Relaxed structures from a DFT study of Sb on Se's site in free-standing monolayer GaSe

They can include metastable forms and reference structures, such as a clean host or a free molecule. Learned potentials proposed many of the starting structures, and made any amorphous part.

A slab (Ga72SbSe71, charge -1), relaxed in rev-vdW-DF2:
144
Lattice="22.7553 0 0 -11.3777 19.7067 0 0 0 21" pbc="T T F"
Se 7.58 2.187 7.823
Se 11.378 2.187 7.812
Se 15.176 2.187 7.821
Se 5.679 5.468 7.827
Se 9.478 5.472 7.812
Se 13.277 5.473 7.812
Se 17.076 5.469 7.826
Se 0 8.745 7.843
Se -3.787 8.755 7.822
Se 3.788 8.755 7.821
Se 7.582 8.756 7.812
Se 11.378 8.758 7.806
Se 15.173 8.757 7.811
Se -5.686 12.045 7.81
Se -1.895 12.04 7.822
Se 1.895 12.04 7.822
Se 5.687 12.044 7.81
Se 9.482 12.046 7.811
Se 13.274 12.047 7.812
Se -7.585 15.334 7.822
Se -3.794 15.33 7.822
Se 0 15.328 7.819
Se 3.795 15.331 7.821
Se 7.586 15.334 7.821
Se 11.378 15.339 7.827
Se -5.701 18.619 7.845
Se -1.9 18.612 7.823
Se 1.899 18.612 7.822
Se 5.701 18.619 7.844
Se 3.768 2.194 7.881
Se 18.989 2.195 7.883
Se -1.888 5.449 7.883
Se 1.888 5.45 7.886
Se -9.499 18.632 7.886
Se 9.499 18.632 7.884
Se 0 2.19 7.966
Ga 7.58 0.002 9.008
Ga 11.378 0 8.995
Ga 15.175 0.002 9.007
Ga 5.68 3.278 9.018
Ga 9.479 3.281 8.991
Ga 13.277 3.281 8.99
Ga 17.075 3.279 9.015
Ga -3.783 6.564 9.016
Ga 3.785 6.566 9.019
Ga 7.576 6.563 8.993
Ga 11.378 6.567 8.985
Ga 15.179 6.564 8.992
Ga -1.895 9.848 9.007
Ga 1.895 9.848 9.007
Ga -5.684 9.853 8.989
Ga 5.684 9.853 8.989
Ga 9.48 9.854 8.984
Ga 13.275 9.854 8.985
Ga -7.583 13.142 8.989
Ga -3.792 13.138 8.994
Ga 0 13.137 8.998
Ga 3.793 13.138 8.994
Ga 7.583 13.142 8.989
Ga 11.377 13.148 8.992
Ga -9.48 16.432 9.018
Ga -5.693 16.426 9.007
Ga -1.897 16.423 8.998
Ga 1.897 16.423 8.998
Ga 5.693 16.426 9.006
Ga 9.481 16.432 9.017
Ga 3.782 0.007 9.054
Ga 18.974 0.008 9.053
Ga -0.002 6.558 9.054
Ga -0.002 0 9.174
Ga -1.896 3.285 9.174
Ga 1.901 3.285 9.17
Ga 9.487 3.281 11.448
Ga 13.269 3.281 11.447
Ga 11.378 6.569 11.442
Ga 15.176 6.567 11.45
Ga -5.689 9.861 11.446
Ga 5.688 9.86 11.446
Ga 9.481 9.854 11.442
Ga 13.274 9.854 11.442
Ga -7.579 13.134 11.446
Ga 7.579 13.134 11.446
Ga 11.377 13.144 11.45
Ga 3.791 0.004 11.514
Ga 7.588 0 11.466
Ga 11.378 -0.001 11.453
Ga 15.167 0.001 11.465
Ga 18.966 0 11.512
Ga 5.703 3.277 11.473
Ga 17.051 3.277 11.47
Ga -3.793 6.585 11.471
Ga 0 6.567 11.514
Ga 3.792 6.585 11.473
Ga 7.58 6.566 11.451
Ga -1.897 9.855 11.465
Ga 1.898 9.855 11.465
Ga -3.792 13.138 11.452
Ga 0 13.139 11.455
Ga 3.792 13.138 11.452
Ga -9.467 16.413 11.472
Ga -5.688 16.419 11.466
Ga -1.895 16.422 11.456
Ga 1.895 16.422 11.455
Ga 5.688 16.419 11.464
Ga 9.467 16.413 11.471
Ga 0 0.074 11.647
Ga -1.832 3.248 11.648
Ga 1.833 3.244 11.644
Se 7.617 2.19 12.642
Se 11.378 2.19 12.629
Se 15.139 2.19 12.641
Se 5.7 5.48 12.641
Se 9.486 5.476 12.621
Se 13.27 5.476 12.621
Se 17.056 5.48 12.639
Se -3.809 8.786 12.64
Se 3.809 8.787 12.641
Se 7.588 8.762 12.62
Se 11.378 8.759 12.619
Se 15.167 8.762 12.621
Se -5.689 12.043 12.628
Se 5.689 12.043 12.628
Se 9.48 12.038 12.621
Se 13.275 12.039 12.621
Se -1.897 12.052 12.634
Se 1.897 12.052 12.633
Se -7.569 15.299 12.642
Se -3.785 15.322 12.634
Se 0 15.328 12.633
Se 3.785 15.323 12.634
Se 7.569 15.299 12.64
Se 11.377 15.315 12.64
Se -1.888 18.608 12.635
Se 1.889 18.608 12.634
Se 3.871 2.188 12.69
Se 18.885 2.188 12.684
Se -1.934 5.543 12.686
Se 1.932 5.541 12.685
Se 0 8.787 12.654
Se -9.44 18.546 12.685
Se 9.44 18.544 12.687
Se -5.665 18.598 12.653
Se 5.665 18.598 12.651
Sb 0.001 2.19 13.194
